oxygen vacancy (V_O) close to the interface between amorphous ZrO₂ and amorphous Al₂O₃, 4.2 Å from interface 2 in a-Al₂O₃, coordinated by 3 Al, EF at the a-ZrO₂ VBM, chemical potential referenced to O₂ molecules by HISS (remark: one site in one model; includes a wider rearrangement of the stack; a lower structure may be missing; not checked against measurements) → defect formation energy E_f for q = +2 -3.47 eV
gas-phase dissociative ionization e⁻ + GaMe2Et → GaMe2 + C2H5⁺ + 2 e⁻ by PBE0-D3(BJ)//ωB97X-D3(BJ) (remark: not checked against measurements) → 0 K thermochemical limit for the reaction 11.05 eV
SrZrO₃ with the perovskite structure, biaxially strained (110) film, ε = -2%, Pnma structure by DD-PBE0 on r²SCAN+rVV10 geometries (remark: not checked against measurements) → calculated VBM–CBM gap 5.90 eV
CHC adlayer on the Si-terminated CoSi₂(111) surface, supercell area of 1.12 nm² by r²SCAN+rVV10//rev-vdW-DF2 (remark: not checked against measurements; the surface itself rearranges; may be far too high, as forms that rebuild the surface were set aside) → average formation energy per adsorbate at a coverage of 15.2 nm⁻², relative to gas-phase CH₄ and H₂ 4.39 eV
rutile-structured TiO₂ with Ti-site Zr substitution (4 in 8 f.u.), space group Cm, single quasi-random configuration, relaxed stress-free cell, referred to ideal rutile axes with a ≤ b by r²SCAN+rVV10 (remark: this method missed its lab check; the cell is polar, so this may be a frozen ferroelectric's response; its symmetry isn't settled; undoped rutile TiO2 comes out much too soft) → a-axis soft-mode frequency 11 cm^-1, soft-mode wavenumber along b 11 cm^-1, soft-mode frequency ωs in the c direction 75 cm^-1, a-axis soft-mode contribution normalized to the a-axis ionic dielectric constant 0.98, proportion of the ionic dielectric response along b arising from the soft phonon 0.98, c-axis soft-mode contribution normalized to the c-axis ionic dielectric constant 0.53
the gas-phase dissociative ionization e⁻ + AlMe(OSiH3) → AlMe⁺ + SiH3O + 2 e⁻ by ωB97M-V//ωB97X-D3(BJ) (remark: not checked against measurements) → 0 K thermochemical limit for the reaction 11.83 eV
SiHI₂/NiSi₂(111) (Si-terminated) by rev-vdW-DF2 → adsorbate net charge from Bader charge analysis -0.13 e, work function change upon adsorption at one adsorbate per 1.15 nm² 0.08 eV, highest adsorbate normal-mode frequency (harmonic approximation) 2114 cm^-1
N on O's site in amorphous In-Zn oxide (In:Zn = 1:3), at an O site originally bonded to Zn at 1.93 Å, Zn at 1.96 Å, In at 2.17 Å, Zn at 2.19 Å by HSE06 hybrid DFT (remark: a learned potential made the glass; not checked against measurements, and a related check on crystals missed; a single hole may be bound too weakly; one site in one model) → charge-state transition level (+/0) under the CBM 0.30 eV, charge-state transition level (0/−) under the CBM 0.55 eV, charge-state transition level (+/0) referenced to the VBM 1.77 eV, charge-state transition level (0/−) referenced to the VBM 1.52 eV
amorphous 1:3:2 indium-gallium-zinc oxide, O atom (bonded to 2 In, 1 Ga and 1 Zn; 3.49 Å from the defect) at an O vacancy holding one H (charge +1; as H on metal; the missing O was bonded to 1 In, 1 Ga and 1 Zn; nearest metals Zn at 1.8 Å, In at 2.2 Å, Ga at 2.7 Å, Zn at 3.3 Å and Zn at 3.7 Å) by HSE06 on r²SCAN geometries (remark: such values missed their lab check; a learned potential made the glass) → oxygen-17 quadrupolar coupling C_Q -3.14 MHz
Mo (110), bare, reaction C4H10N* → C4H9* + HN* at a full inhibitor layer of butylamine (bound by BuNH2 → C4H10N* + ½ H2; 5.9 per nm²), surface cell area 1.54 nm² by transition-state theory on rev-vdW-DF2//r²SCAN+rVV10 (remark: r2SCAN+rVV10 missed its lab check on layers' densities and losses; with estimated vibrations) → Arrhenius activation energy for the forward reaction (250 °C) 1.24 eV, log10(kf/s⁻¹) at 250 °C 1.8, log10 of the forward rate per site in s⁻¹ at 250 °C, ignoring the reverse reaction 1.8
bare C54-TiSi2(001), reaction Ru(tmm)(CO)3 → Ru(tmm)(CO)2* + CO* (Ru(tmm)(CO)3 = tricarbonyl(trimethylenemethane)ruthenium) at a full inhibitor layer of 3-hexyne (bound by hexyne → C6H9* + H*; 2.6 per nm²), less one molecule per cell,, 1.57 nm² cell, gas at 10 Pa by transition-state theory on r²SCAN+rVV10 (remark: not checked against measurements; the slab has a lower form; with estimated vibrations) → log10 of the forward rate per site in s⁻¹ at 250 °C, ignoring the reverse reaction 4.2
bare Cu(111), C atom (bonded to 3 H, and to 3 Cu of the surface) of intact adsorbed CH3, coverage 1.14 per nm² by PBEsol ΔSCF on r²SCAN+rVV10 geometries → binding energy Eb of the carbon 1s level with respect to the Fermi energy after calibration to one experimental line 283.75 eV